With PBEsol+D3(BJ), we obtain for La$_8$O$_4$SeS$_7$ in P1 (remark: doubtful: it includes the strain energy of another functional's geometry) an energy of mixing from La2OSe2 and La2OS2 in the P21/c structure of 4.862 meV/atom.